Calculated properties

Calculations on the asymmetric (-7 -1 2)/(-5 3 2) GB (θ = 61°) in RhSi with the MnP structure with LAK + Landauer transport (remark: the same calculation in r2SCAN missed its lab check on pure metals' clean boundaries; a lower structure may exist; sensitive to the cell, as the crystal has few channels) yield a resistance-area product of 10.9 fΩ m², a ⟨R⟩ for electrons impinging from the (-7 -1 2) grain of 62.2 %, a ⟨R⟩ for electrons impinging from the (-5 3 2) grain of 75.7 % and a Landauer conductance per unit area of 0.06308 ×10¹⁵ S/m².
With r2SCAN, we obtain for a Zn atom (bonded to 3 O and 1 H; to 5 O without the defect; 1.78 Å from the defect) at an O vacancy holding two H (charge 0; as two H on metals; the missing O was bonded to 2 Ga and 1 Zn; nearest metals Ga at 1.8 Å, Zn at 2.0 Å, Zn at 2.5 Å, Zn at 2.6 Å and Zn at 3.5 Å) in amorphous Ga-Zn mixed oxide with a molar Ga-to-Zn ratio of 1:2 (remark: not checked against measurements; a learned potential made the glass; includes a lasting rearrangement of the glass; with the core hole its sign may differ) an initial-state Zn 1s core-level binding energy shift relative to the Zn average in the defect-free film of 0.34 eV and an initial-state zinc 1s core-electron binding energy minus that of the same atom without the defect of 0.34 eV.
Calculations on the L12 Al3Sc(111) / CsCl-type RhAl(110) junction (stacking from bottom to top, 5:12 coincidence cell, strain ≤ 1.5%, close-packed rows rotated by 19° from one crystal to the next) with r2SCAN (remark: an idealized interface) yield a net Bader charge on the lower Al₃Sc per unit interface area of 5.1 e/nm² and a net areal Bader charge of the upper RhAl layer of -5.1 e/nm².
With ωB97M-V//ωB97X-D3(BJ), we obtain for the gas-phase dissociation TiCl3(OiPr)⁻ → TiCl2(OiPr) + Cl⁻ (remark: not checked against measurements) a dissociation energy D_0 of 2.63 eV.
With ωB97M-V/SMD//B3LYP-D4, we obtain for aqueous-phase scission of the germanium–silicon bond in Ge(OH)₂F-SiH₃ (a molecular model for SiGe) by HF (3 added explicit waters, c(etchant) = 1 mol/L, along the associative path) (remark: this method missed its lab check; ωB97M-V's barriers for Ge and SiGe are far above those from measured etch rates) a ΔG‡ at 25 °C (maximum rise in G from the reactants or any prior minimum) of 192.2 kJ mol⁻¹, a log10 of the per-bond transition state theory rate in s⁻¹ at 25 °C in 1 M etchant of -20.9 and a per-bond log_10(k_TST/L mol⁻¹ s⁻¹) at 25 °C in the dilute limit of -20.9.
Calculations on CsCl-type MgRh with RPBE (remark: not checked against measurements) yield a product of bulk resistivity and electron mean free path, ρ₀λ, for constant mean free path of 8.08 ×10⁻¹⁶ Ω m².
With HSEsol, we obtain for a F–vacancy defect pair (F(O)–v(Zn)) in ZnO (most stable geometry for each charge state) (remark: not checked against measurements) a lowest of the three principal elastic dipole components, charge +1, Fermi level pinned to the VBM (positive = lattice dilation) of 5.3 eV, an elastic dipole tensor, middle principal component, q = +1, E_F at VBM, positive if the defect expands the lattice of 7.4 eV and a largest principal value of the elastic dipole tensor in charge state +1 with the Fermi level at the VBM (positive for lattice expansion) of 8.5 eV.
Calculations on a pair of neutral Cr and La atoms in vacuum (putative electronic ground state) with scalar-relativistic r2SCAN yield a HOMO energy at 0.7 Å of -2.65 eV, a HOMO energy at 0.8 Å of -3.89 eV, a HOMO energy at 0.9 Å of -3.02 eV, a HOMO energy at 1 Å of -3.14 eV, a HOMO energy at 1.1 Å of -4.17 eV and a HOMO energy at 1.2 Å of -3.92 eV.